First-principles data

Gd on Si's site in 4H-SiC (space group P63mc) (4H polytype, quasi-cubic (k) Si site, charge -1, no free-carrier scattering, 1e20 defects/cm³, averaged over directions) was studied in HSE06 (partly with r2SCAN force constants) + T-matrix and Boltzmann transport (remark: the same calculation in r2SCAN missed its lab check on dopants that give free carriers; the defect's scattering is probably a little low; from a small supercell, whose images affect the defect strongly), where its phonon thermal conductivity degradation (T = 300 K) equals 71 % and its additional thermal resistivity at 300 K equals 5.2 m K/kW. Within DFT-LDA, cerium-doped ZrO2 in the polar Pca2_1 phase, Ce on 6.25% of cation sites ((001) film, -2% biaxial strain, Zr30Ce2O64 SQS cell, single domain, axis 1 = long axis, axis 3 ∥ P (fluorite reference)) (remark: not checked against measurements) is found to have an effective piezoelectric coefficient d33,f of a clamped film along the film normal of -3.27 pm/V. gaseous Ir(cyclo[CH2CH2CHCHCH2CHCHCH])(EtCp) was studied in ωB97X-D3(BJ), where its μ equals 1.41 D. Within r2SCAN ΔSCF on r2SCAN+rVV10 geometries, a surface Ti atom (bonded to 5 N, and to N of the adsorbate; level with the adsorbate-free surface's top heavy atom; one of 3 alike) beside intact adsorbed ZrCp(NMe2)3 on clean TiN(100) slab (at a coverage of 0.86/nm²) (remark: its lab check passed, but had no case like this) is found to have a Ti 2p3/2 BE shift from the substrate signal of 0.20 eV, an initial-state Ti 2p3/2 chemical shift referenced to the substrate signal of 0.28 eV and a relaxation contribution to the Ti 2p3/2 chemical shift with respect to the substrate peak of -0.08 eV. A Ga atom (bonded to 5 O; to 4 O without the defect; 2.40 Å from the defect) at interstitial H (charge -1; as a hydroxyl; nearest metals Ga at 2.4 Å, Zn at 2.8 Å, In at 2.9 Å, Ga at 3.0 Å and Ga at 3.2 Å) in amorphous InGaZnO4 of low density (5.24 g/cm³) was studied in HSE06 on r2SCAN geometries (remark: such values missed their lab check; a learned potential made the glass; it may ionize in a larger cell; metals trap two of the electrons, and in HSE06 such forms are almost never as stable as charge +1; includes a lasting rearrangement of the glass), where its ⁷¹Ga QCC (C_Q) equals -20.3 MHz. Within ωB97M-V//ωB97X-D3(BJ), the gas-phase dissociation AlH3(thf)⁺ → AlH2(thf) + H⁺ (thf: tetrahydrofuran) (remark: not checked against measurements) is found to have a fragmentation energy at 0 K of 8.82 eV. gaseous SnH2Ph⁺ (cation of: dihydrido(phenyl)tin) was studied in ωB97M-V//ωB97X-D3(BJ), where its ground-state spin multiplicity (2S + 1) equals 1. Within r2SCAN+rVV10, a 3-atom Cu cluster on Al(111) (lowest form found, unreacted with the surface) (remark: this method missed its lab check) is found to have a −E_form per atom of the adsorbed cluster, relative to isolated adatoms (positive = stable) of 0.43 eV, an adatom detachment energy (one atom, final state an isolated adatom) of 0.81 eV, an E_form per atom (vs. bulk metal) of 0.63 eV and an Eb = (E_slab + n E_atom − E_cluster/slab)/n of 3.51 eV. An O atom (bonded to 3 In and 1 Ga; to 2 In and 1 Ga without the defect; 3.55 Å from the defect) at interstitial H (charge +1; as a hydroxyl; nearest metals In at 2.5 Å, In at 2.7 Å, In at 2.7 Å, In at 2.9 Å and In at 3.2 Å) in amorphous In-Ga-O with In:Ga = 3:1 was studied in HSE06 on r2SCAN geometries (remark: such values missed their lab check; a learned potential made the glass), where its C_Q (e²qQ/h) of ¹⁷O equals 4.69 MHz. the gas-phase reaction SiI3N(C(CH3)(NCH(CH3)2))(CH(CH3)2) → SiI3N(C(CH3)(NCH(CH3)2))(CHCH3) + CH3 was studied in a collision-limit estimate on PBE0-D3(BJ) with Lindemann falloff (remark: not checked against measurements), where its decadic logarithm of the maximum rate coefficient in s⁻¹ at 300 °C in 100 Pa of N2 equals -8.4. A Zr atom (in C9H17N2Zr; bonded to 2 N and 5 C, and to 3 Ir of the surface) of reacted ZrCp(NMe2)3 (split into C9H17N2Zr (on Ir) and C2H6N (on Ir)) on adsorbate-free Ir(111) (at a coverage of 0.98/nm²) was studied in PBEsol ΔSCF on r2SCAN+rVV10 geometries (remark: not checked against measurements; other products may be lower; less sure for a transition metal in a compound), where its core-level Zr 3d5/2 binding-energy shift (relative to Zr bonded to 3 N and 5 C in gaseous ZrCp(NMe2)3, after adding the adsorbate-free surface's work function) equals 0.35 eV. Ge on the In site complexed with N on the O site (GeIn–NO) in bixbyite In2O3 (charge 0, on the In site with 6 O at 2.18 Å, atom: Ge with 1 N at 1.92 Å and 5 O at 1.98 to 2.01 Å, part of the defect) was studied in r2SCAN ΔSCF (remark: such values missed their lab check), where its Ge 2p XPS chemical shift vs. Ge on the In site (q = +1) equals -0.71 eV, its initial-state Ge 2p binding-energy shift with respect to the Ge_In defect with charge +1 equals -0.59 eV and its core-hole screening contribution to the Ge 2p binding-energy shift with respect to substitutional Ge_In with charge +1 equals -0.12 eV. Within ωB97M-V//ωB97X-D3(BJ), the gas-phase dissociation 1,3-C4F6⁻ → CF2CFCCF2 + F⁻ (parent molecule: hexafluoro-1,3-butadiene) (remark: not checked against measurements) is found to have a fragmentation energy at 0 K of 1.56 eV. gaseous Sc(MeCp) (name: (methylcyclopentadienyl)scandium) was studied in binary-encounter-Bethe (BEB) theory on Hartree-Fock orbitals with an ωB97M-V threshold (remark: not checked against measurements; Hartree-Fock's electronic state may differ from DFT's), where its total electron-impact ionization cross section at 50 eV equals 17.8 Å², its total electron-impact ionization cross section at 70 eV equals 18.2 Å², its total electron-impact ionization cross section at 100 eV equals 17.3 Å², its total electron-impact ionization cross section at 200 eV equals 13.5 Å², its total electron-impact ionization cross section at 500 eV equals 7.81 Å² and its total electron-impact ionization cross section at 1000 eV equals 4.72 Å². Within ωB97X-D3(BJ), the gas-phase reaction HfI4 + SiCl(OSiH3)3 → HfClI3 + SiI(OSiH3)3 (second reactant: a molecular model of a chloride; surface modeled: silica) (remark: another of the model's groups binds in the highest saddle, which may lie too low) is found to have a singlet TS entropy relative to isolated reactants (T = 298 K, p = 1 bar) of -238.7 J/(mol K) and a ZPE(TS) − ΣZPE(isolated reactants) for the singlet path of 4.4 kJ mol⁻¹. a pair of neutral Be and V atoms in vacuum (lowest electronic state obtained, classical binary collision, repulsive part of the potential only, vanadium on beryllium at rest, incident energy in the lab frame) was studied in scalar-relativistic r2SCAN (remark: not checked against measurements), where its nuclear stopping cross section per target atom at a projectile energy of 665 eV equals 293 eV Å², its nuclear stopping cross section per target atom at a projectile energy of 1996 eV equals 457 eV Å², its nuclear stopping cross section per target atom at a projectile energy of 6653 eV equals 615 eV Å² and its nuclear stopping cross section per target atom at a projectile energy of 19958 eV equals 703 eV Å². an adsorbed NH layer on the Si-terminated (210) surface of TiSi (lattice constants b < c < a) (slab cell with a surface area of 0.97 nm²) was studied in rev-vdW-DF2, where its Φ(θ = 8.2 nm⁻²) equals 2.79 eV, its average net Bader charge on each adsorbate at 8.2 nm^-2 equals -1.37 e, its Φ(θ = 9.2 nm⁻²) equals 2.75 eV, its average net Bader charge on each adsorbate at 9.2 nm^-2 equals -1.35 e, its Φ(θ = 10.3 nm⁻²) equals 2.71 eV and its average net Bader charge on each adsorbate at 10.3 nm^-2 equals -1.34 e. An O atom (bonded to 1 In and 2 Zn; 2.76 Å from the defect) at interstitial H (charge +1; as a hydroxyl; nearest metals Ga at 2.3 Å, Zn at 2.5 Å, In at 2.6 Å, In at 2.9 Å and Ga at 2.9 Å) in amorphous In-Ga-Zn oxide (In:Ga:Zn = 1:3:6) was studied in r²SCAN (remark: such values missed their lab check; a learned potential made the glass), where its C_Q (e²qQ/h) of ¹⁷O equals 5.57 MHz and its asymmetry parameter of the nuclear quadrupole interaction equals 0.43. Within PBEsol on HSE06 geometries, C on the O site complexed with an O vacancy (CO–VO) in monoclinic hafnium zirconium oxide HfZrO4 (space group Pc) (polar orthorhombic phase, Hf and Zr in alternate (001) planes, charge +1, spin 1/2, on the O site with 2 Hf and 2 Zr at a mean 2.19 Å and the O site with 2 Hf and 2 Zr at a mean 2.19 Å, about C1 symmetry, nucleus: Zr with 6 O at 2.06 to 2.28 Å and 1 C at 2.32 Å, 2.32 Å from the atom with the most spin) (remark: this charge is never the stable one; the isotropic part lacks core polarization) is found to have an axial hyperfine parameter b of ⁹¹Zr (defined by A∥ = a + 2b) of -7.31 MHz. Within r2SCAN-D4/SMD//B3LYP-D4, the reaction H2O + Sn(OH)3(OSn(OH)3) → 2 Sn(OH)4 in aqueous solution (un-ionized molecules at 1 M in pure water, without explicit solvation) (remark: checked against only a few measurements) is found to have a Gibbs free energy of reaction at 25 °C of -11.2 kJ mol⁻¹. The etch step (*Ge)(*Si)SiCl2 + Cl(g) → (*Si)SiCl3 + *Ge• (Cl• breaking the Si-Ge back bond, from the Si side; once the site has reacted with 1 Cl2; Ge in place of one of the site's Si neighbours) on Cl-terminated Si(100)-(2×1), one Cl per dimer atom (1.18 nm² slab cell) was studied in r2SCAN+rVV10 (remark: includes the strain of a crowded layer), where its zero-point correction to the activation barrier from the adsorbed state equals 0.00 eV. the gas-phase dissociative ionization e⁻ + MgEt(OH) → MgEt + OH⁺ + 2 e⁻ was studied in B2GP-PLYP-D3(BJ)//ωB97X-D3(BJ) (remark: not checked against measurements), where its Eth (thermochemical, 0 K) equals 17.61 eV. Within RPBE//r2SCAN+rVV10, the reaction O-AlMe2* → O-Al(CH2)* + CH4 (hydrogen transfer between ligands; following O-H* + AlMe3 → O-AlMe2* + CH4; the grafted Al is bonded to one O and one OH of the surface) on hydroxylated α-Al2O3(0001), with 15.3 bridging OH per nm² (1.37 nm² cell) (remark: not checked against measurements; a lower path may exist) is found to have an activation barrier of 2.90 eV and an Eb,rev referenced to the adsorbed products of 1.22 eV. Within LC-ωPBE-D3(BJ)/SMD//B3LYP-D4, the aqueous cleavage of the Si-N bond of Si(NHSiH3)(OSiH3)(OH)-NHSiH3 (a cluster model of silicon oxynitride) by F⁻ (3 further explicit waters, etchant at 1 mol/L, associative path) (remark: this method missed its lab check; the change with temperature is unreliable; ωB97M-V's Si-N barriers are far below those from measured etch rates) is found to have a decadic logarithm of the Eyring–Polanyi rate per bond in s⁻¹ at 80 °C with etchant at 1 mol dm⁻³ of 0.1.